Ag2ZnGeTe4 in I-4; r2SCAN meta-GGA; density ρ 5.88 g cm⁻³; E_compound − E_competing phases -11 meV atom⁻¹; E_coh per atom 2.74 eV atom⁻¹
MgTi4Co5 in P4/mmm, #123; r2SCAN meta-GGA; density ρ 6.30 g cm⁻³; E_compound − E_competing phases 11 meV atom⁻¹; E_coh per atom 4.73 eV atom⁻¹; Fermi-level density of states 0.45 per eV per atom
PuNi2Ge2 in P4/nmm, #129; r2SCAN meta-GGA; density ρ 10.50 g cm⁻³; E_compound − E_competing phases -37 meV atom⁻¹; E_coh per atom 4.66 eV atom⁻¹; Fermi-level density of states 0.80 per eV per atom
Mn2OF3 in Imma, #74; r²SCAN+U; density ρ 4.24 g cm⁻³; E_compound − E_competing phases 31 meV atom⁻¹
Zr4FeCo in I422, #97; r2SCAN meta-GGA; density ρ 7.08 g cm⁻³; E_compound − E_competing phases 81 meV atom⁻¹; E_coh per atom 5.43 eV atom⁻¹; Fermi-level density of states 0.75 per eV per atom
AgBSe2 in C2, #5; r²SCAN+rVV10; density ρ 6.13 g cm⁻³; E_compound − E_competing phases 44 meV atom⁻¹; E_coh per atom 3.85 eV atom⁻¹
Co in Im-3m, #229; OFR2; density ρ 9.14 g cm⁻³; Fermi-level density of states 1.14 per eV per atom [experiment: Co (α, hexagonal, P63/mmc): density 8.9 g/cm³]
HfCu2 in I4/mmm; r2SCAN meta-GGA; density ρ 11.40 g cm⁻³; E_compound − E_competing phases 60 meV atom⁻¹; E_coh per atom 4.84 eV atom⁻¹; Fermi-level density of states 0.47 per eV per atom
K3V3O8 in P-3m1, #164; r2SCAN meta-GGA; density ρ 3.27 g cm⁻³; E_compound − E_competing phases -15 meV atom⁻¹; E_coh per atom 5.36 eV atom⁻¹
Rb2GeSe3 in C2/m; r²SCAN+rVV10; density ρ 3.96 g cm⁻³; E_compound − E_competing phases -24 meV atom⁻¹; E_coh per atom 3.33 eV atom⁻¹
FeGa in R-3m, #166; r2SCAN meta-GGA; density ρ 7.85 g cm⁻³; E_compound − E_competing phases 12 meV atom⁻¹; E_coh per atom 3.86 eV atom⁻¹; Fermi-level density of states 0.48 per eV per atom
NdYI3 in C2/m, #12; r²SCAN+rVV10; density ρ 5.37 g cm⁻³; E_compound − E_competing phases 53 meV atom⁻¹
CsCl-type CsBr in Pm-3m, #221; r2SCAN meta-GGA; density ρ 4.35 g cm⁻³ [experiment: density 4.433 g/cm³ (single crystal, 300 K)]
Zr5In4Al in P4/m, #83; r2SCAN meta-GGA; density ρ 7.30 g cm⁻³; E_compound − E_competing phases 22 meV atom⁻¹; E_coh per atom 4.60 eV atom⁻¹; Fermi-level density of states 0.59 per eV per atom
Ag2HgSiSe4 in I-42m, #121; r²SCAN+rVV10; density ρ 6.21 g cm⁻³; E_compound − E_competing phases 29 meV atom⁻¹; E_coh per atom 3.13 eV atom⁻¹
Sc2S3 in Fddd, #70; r²SCAN+rVV10; density ρ 2.94 g cm⁻³; E_compound − E_competing phases -112 meV atom⁻¹; E_coh per atom 5.75 eV atom⁻¹ [experiment: density 2.91 g/cm³, cohesive energy 5.71 eV per atom (heats of formation)]